DFT results

With r²SCAN, we obtain for Ni₂Y₅ (C2/c, no. 15) a net spin moment of 0.00 μB/atom.
Calculations on FeNiTiZn (F4̄3m, no. 216) with r²SCAN yield a net spin moment of 0.00 μB/atom.
With r2SCAN+U, we obtain for Na2Cu(OH)4 (Pna21) a net spin moment of 0.09 μB/atom.
Calculations on Li5Ti2V5O12 (P1) with r2SCAN+U yield a net spin moment of 0.08 μB/atom.
With r²SCAN, we obtain for AuFe₆Pd₁₂ (R3̄, no. 148) a net spin moment of 1.23 μB/atom.
Calculations on Rb3Li2PuBr9 (P-3m1) with r2SCAN+U yield a net spin moment of 0.00 μB/atom.
With r2SCAN+U+rVV10, we obtain for Cl₉Cr₂Cs₃ (P6₃/mmc, no. 194) a net spin moment of 0.00 μB/atom.
With r²SCAN, we obtain for CsF₁₂Hg₃K₄ (Im3̄, no. 204) a net spin moment of 0.05 μB/atom.
With r²SCAN, we obtain for MnRuTa₆ (I4/mmm, no. 139) a net spin moment of 0.00 μB/atom.
Calculations on CoIr₂Zn (R3m, no. 160) with r²SCAN yield a net spin moment of 0.69 μB/atom.
Calculations on AgCoLa₃ (Pnma, no. 62) with r²SCAN yield a net spin moment of 0.00 μB/atom.
Calculations on Cl₆Hg₂Mn (C2/m, no. 12) with r2SCAN+U+rVV10 yield a net spin moment of 0.00 μB/atom.
Calculations on LiAu2F8 (C2/m) with r2SCAN+rVV10 yield a net spin moment of 0.00 μB/atom.
Calculations on BaCuAs2O7 (P21/c) with r2SCAN+U yield a net spin moment of 0.00 μB/atom.
Calculations on Mn3Zn10 (Fmm2) with r²SCAN yield a net spin moment of 0.00 μB/atom.
With r2SCAN+U, we obtain for FeSc(AsO4)2 (I-4m2) a net spin moment of 0.00 μB/atom.
Calculations on Fe₆GeZn (P6̄m2, no. 187) with r²SCAN yield a net spin moment of 1.89 μB/atom.
With r²SCAN, we obtain for Fe7Co (P2/m) a net spin moment of 2.53 μB/atom.
Calculations on Ti6ZnGa (Pm-3) with r²SCAN yield a net spin moment of 0.00 μB/atom.
Calculations on MnNb₆Rh (Pm3̄, no. 200) with r²SCAN yield a net spin moment of 0.00 μB/atom.
Calculations on La₂Se₇U₂ (Imm2, no. 44) with r2SCAN+rVV10 yield a net spin moment of 0.36 μB/atom.
Calculations on Be₂Eu₂GeO₇ (P4̄2₁m, no. 113) with r²SCAN yield a net spin moment of 0.00 μB/atom.
With r2SCAN+U+rVV10, we obtain for Cl₆CrMgPb (Cc, no. 9) a net spin moment of 0.44 μB/atom.
Calculations on C₆H₁₈Cl₄P₂W (P2₁/c, no. 14) with r2SCAN+rVV10 yield a net spin moment of 0.00 μB/atom.
With r²SCAN, we obtain for Co₄Hf₅In (P4/mmm, no. 123) a net spin moment of 0.00 μB/atom.
With r²SCAN, we obtain for Cu₅MoO₃₀Sr₁₀W₄ (I4/m, no. 87) a net spin moment of 0.00 μB/atom.
With r2SCAN+U, we obtain for Mo₄O₁₁Y₄ (Pbam, no. 55) a net spin moment of 0.00 μB/atom.
Calculations on GdNiP (P63/mmc) with r²SCAN yield a net spin moment of 2.43 μB/atom.
With r²SCAN, we obtain for FeIn₅Ti (P4/mmm, no. 123) a net spin moment of 0.00 μB/atom.
Calculations on MnSc₂Si₂ (C2/m, no. 12) with r²SCAN yield a net spin moment of 0.00 μB/atom.
With r²SCAN, we obtain for Fe₂Nb₃ (P4/mmm, no. 123) a net spin moment of 0.47 μB/atom.
Calculations on Li2Fe(PO4)2 (P-1) with r2SCAN+U yield a net spin moment of 0.00 μB/atom.